Task: estimate the r2SCAN result for Sc2NiIr (P4/mmm).
Answer: width of the hyperbolic region 0.00 eV and mean imaginary part of the interband dielectric function from 800 to 2500 nm 27

Q: What does r2SCAN give for Y3RhPt2 (Cmmm)?
A: The width of the hyperbolic region is 0.00 eV and the mean imaginary part of the interband dielectric function from 800 to 2500 nm is 17.

Q: What does r²SCAN+rVV10 give for Sn₄HgSe₈ (R3̄m, #166)?
A: The width of the hyperbolic region is 0.02 eV and the mean imaginary part of the interband dielectric function from 800 to 2500 nm is 5.5.

Q: What does r2SCAN give for Ga₃CuLa (I4mm, #107)?
A: The width of the hyperbolic region is 0.00 eV and the mean imaginary part of the interband dielectric function from 800 to 2500 nm is 39.

Task: estimate the r2SCAN result for Ga₂In (Cmmm, #65).
Answer: width of the hyperbolic region 0.00 eV and mean imaginary part of the interband dielectric function from 800 to 2500 nm 87

Q: What does r2SCAN give for InRh₄Sr₂Ge₃ (P4̄m2, #115)?
A: The width of the hyperbolic region is 0.00 eV and the mean imaginary part of the interband dielectric function from 800 to 2500 nm is 39.

Task: estimate the r2SCAN result for Zr₃Mg (I4/mmm, #139).
Answer: width of the hyperbolic region 0.00 eV and mean imaginary part of the interband dielectric function from 800 to 2500 nm 54

Q: What does r2SCAN give for Ga₂PdY₅ (Pbam, #55)?
A: The width of the hyperbolic region is 0.00 eV and the mean imaginary part of the interband dielectric function from 800 to 2500 nm is 35.

Task: estimate the r2SCAN result for Ni₃Y (R3̄m, #166).
Answer: width of the hyperbolic region 0.00 eV and mean imaginary part of the interband dielectric function from 800 to 2500 nm 52

Task: estimate the r2SCAN result for NbNi4Al5 (P4/mmm).
Answer: width of the hyperbolic region 0.00 eV and mean imaginary part of the interband dielectric function from 800 to 2500 nm 29

Q: What does r2SCAN give for CaLa2Cu4Si4 (Immm)?
A: The width of the hyperbolic region is 0.00 eV and the mean imaginary part of the interband dielectric function from 800 to 2500 nm is 30.

Q: What does r2SCAN give for Rh₅FeMg₄ (P4/mmm, #123)?
A: The width of the hyperbolic region is 0.00 eV and the mean imaginary part of the interband dielectric function from 800 to 2500 nm is 29.

Task: estimate the r2SCAN result for Ta (P-421m).
Answer: width of the hyperbolic region 0.00 eV and mean imaginary part of the interband dielectric function from 800 to 2500 nm 66

Task: estimate the r2SCAN result for TaNi6Sn (P4/mmm).
Answer: width of the hyperbolic region 0.00 eV and mean imaginary part of the interband dielectric function from 800 to 2500 nm 50

Q: What does r2SCAN give for Sr3Zn4 (Immm)?
A: The width of the hyperbolic region is 0.00 eV and the mean imaginary part of the interband dielectric function from 800 to 2500 nm is 31.

Task: estimate the r2SCAN result for RhMgBa (P4/nmm, #129).
Answer: width of the hyperbolic region 0.00 eV and mean imaginary part of the interband dielectric function from 800 to 2500 nm 21